Computed values

Q: What does r²SCAN give for an O atom (bonded to 3 Ga at 1.86 to 2.24 Å) in a-In-Ga-O (cation ratio In:Ga = 1:5) (undefected host, quenched structure no. 8) (remark: such values missed their lab check; a learned potential made the glass)?
A: The ¹⁷O quadrupolar coupling constant C_Q is 5.84 MHz and the electric field gradient asymmetry parameter is 0.52.